DFT results

formula & space group & case & theory & remark & ¹⁷⁷Hf principal hyperfine coupling constant (smallest in magnitude) [MHz] & principal component of A(¹⁷⁷Hf) with the second-largest magnitude [MHz] & principal component of A(¹⁷⁷Hf) with the largest absolute value [MHz] \\
\hline
monoclinic HfO$_{2}$ & P2$_{1}$/c & complex of the O vacancy and a Nb-for-Hf substitution, charge -2, spin 1/2, on the O site with 4 Hf at a mean 2.20 Å, about C1 symmetry, nucleus: Hf with 7 O at 2.04 to 2.28 Å, 3.45 Å from the atom with the most spin & HSE06 hybrid DFT & hardly checked against measurements for such a metal; the isotropic part lacks core polarization & 14.3 & 15.0 & 15.8 \\